Br6 Ge1 Sn2 [P-3m1] / HSE06 / calculated least direct gap 2.44 eV / calculated band gap with spin-orbit coupling 2.40 eV / calculated least direct gap with spin-orbit coupling 2.40 eV
F6 In1 Li3 [P21/c] / r2SCAN / calculated least direct gap 6.28 eV
Pb3TiO5 [P21] / GW (G0W0 from r2SCAN) / calculated least direct gap 4.27 eV / quasiparticle weight at valence top 0.77 / quasiparticle weight at conduction bottom 0.81 / calculated band gap with spin-orbit coupling 3.88 eV / calculated least direct gap with spin-orbit coupling 4.07 eV
CaCoTeO6 [C2] / HSE06 / calculated least direct gap 2.87 eV / calculated band gap with spin-orbit coupling 2.86 eV
Cl6 Cs1 Mn1 Rh1 [P312] / r2SCAN+U+rVV10 / calculated least direct gap 2.12 eV
C11H9FN2O3 [P-1] / HSE06 / calculated least direct gap 4.42 eV / calculated band gap with spin-orbit coupling 4.42 eV
Cl6 Li1 Np1 Rb1 [P-31c] / r2SCAN+U / calculated least direct gap 2.51 eV / calculated band gap with spin-orbit coupling 2.26 eV
Na3GaCr2S6 [C2/m] / HSE06 / calculated least direct gap 2.97 eV
Cl2 Ge1 S1 [Pnna] / HSE06 / calculated least direct gap 4.29 eV / calculated band gap with spin-orbit coupling 4.20 eV
S4 Sc2 Sr1 [Pnma] / HSE06 / calculated least direct gap 2.33 eV / calculated band gap with spin-orbit coupling 2.32 eV
Ba1 Co1 O5 Sb1 [C2/c] / HSE06 / calculated least direct gap 3.02 eV / calculated band gap with spin-orbit coupling 2.94 eV
Cd1 In1 Sb1 Te1 [R3m] / HSE06 / calculated least direct gap 0.82 eV / calculated band gap with spin-orbit coupling 0.55 eV / calculated least direct gap with spin-orbit coupling 0.55 eV
Ce3WO6Cl3 [P63/m] / HSE06 / calculated least direct gap 2.91 eV
Br2 Hg1 I2 In4 [C2/m] / HSE06 / calculated least direct gap 0.98 eV / calculated band gap with spin-orbit coupling 0.11 eV / calculated least direct gap with spin-orbit coupling 0.84 eV
FrK2I3 [P-3m1] / HSE06 / calculated least direct gap 4.69 eV / calculated band gap with spin-orbit coupling 4.34 eV / calculated least direct gap with spin-orbit coupling 4.34 eV
K1 Na1 O2 Tl2 [Cm] / HSE06 / calculated least direct gap 2.36 eV / calculated band gap with spin-orbit coupling 1.68 eV / calculated least direct gap with spin-orbit coupling 2.32 eV